compound, symmetry, method, result
V5Fe6Sn, Immm, r2SCAN meta-GGA, net moment 0.49 μB/atom
AlRhZr, P-62m, r2SCAN meta-GGA, energy of formation -0.92 eV/atom
CS3Te4Y8, R-3m, r2SCAN meta-GGA, states at the Fermi level per eV per atom of its element (Y 4d) 0.57; states at the Fermi level per eV per atom of its element (C 2p) 0.065; states at the Fermi level per eV per atom of its element (Te 5s) 0.004; states at the Fermi level per eV per atom of its element (Te 5p) 0.074; states at the Fermi level per eV per atom of its element (S 3p) 0.046
C6H14Cl2Na2O9S2, C2/c, r²SCAN+SOC, valence spin splitting 0.00 meV; valence spin splitting coefficient α 0.00 eV Å; conduction spin splitting 0.00 meV; conduction spin splitting coefficient α 0.00 eV Å